First-principles data

unsupported (011) nanosheet comprising 8 cationic layers of orthorhombic Pca21-ZrO$_2$, polar axis c, with 2 × (F⁻ added on the positive face and O replaced by F on the negative face) per 38 Å² cell | r2SCAN+rVV10 (remark: not checked against measurements; it may have no barrier to the lower form; only metastable) | polar displacement in the film's middle as a share of the bulk's (along the bulk's direction) 189 % | polar displacement of the cations relative to the anions in the film's middle (in-plane magnitude) 0.376 Å | polar displacement of the cations relative to the anions in the film's middle (toward the positive face) 0.397 Å
unsupported (010) nanosheet comprising 6 cationic layers of orthorhombic Pca21-HfO$_2$, polar axis c, at -1.5% biaxial strain, bare | r2SCAN+rVV10 (remark: not checked against measurements) | polar displacement in the film's middle as a share of the bulk's (along the bulk's direction) 89 % | polar displacement of the cations relative to the anions in the film's middle (in-plane magnitude) 0.267 Å | polar displacement of the cations relative to the anions in the film's middle (out-of-plane magnitude) 0.000 Å
unsupported (111) nanosheet comprising 5 cationic layers of orthorhombic Pca21-Hf$_{0.5}$Zr$_{0.5}$O$_2$, polar axis c, Hf and Zr in alternate planes, with 4 H2O taken up on each face per 45 Å² cell | r2SCAN+rVV10 (remark: not checked against measurements) | polar displacement in the film's middle as a share of the bulk's (along the bulk's direction) 74 % | polar displacement of the cations relative to the anions in the film's middle (in-plane magnitude) 0.218 Å | polar displacement of the cations relative to the anions in the film's middle (toward the positive face) 0.061 Å
freestanding GaN thin film with (10$\bar{1}$0) orientation and 6 cation layers derived from the wurtzite structure (P63mc), bare | r2SCAN+rVV10 (remark: not checked against measurements) | polar displacement in the film's middle as a share of the bulk's (along the bulk's direction) 101 % | polar displacement of the cations relative to the anions in the film's middle (in-plane magnitude) 0.644 Å | polar displacement of the cations relative to the anions in the film's middle (out-of-plane magnitude) 0.000 Å
freestanding AlN thin film with (0001) orientation and 10 cation layers derived from the wurtzite structure (P63mc), bare | r2SCAN+rVV10 (remark: not checked against measurements) | polar displacement in the film's middle as a share of the bulk's (along the bulk's direction) 92 % | polar displacement of the cations relative to the anions in the film's middle (in-plane magnitude) 0.000 Å | polar displacement of the cations relative to the anions in the film's middle (toward the positive face) 0.541 Å
freestanding ZnO thin film with (0001) orientation and 2 cation layers derived from the wurtzite structure (P63mc), 2×2 cell, with 2 × (F⁻ added on the positive face and H⁺ added on the negative face) per 36 Å² cell | r2SCAN+rVV10 (remark: not checked against measurements) | polar displacement in the film's middle as a share of the bulk's (along the bulk's direction) 100 % | polar displacement of the cations relative to the anions in the film's middle (in-plane magnitude) 0.030 Å | polar displacement of the cations relative to the anions in the film's middle (toward the positive face) 0.625 Å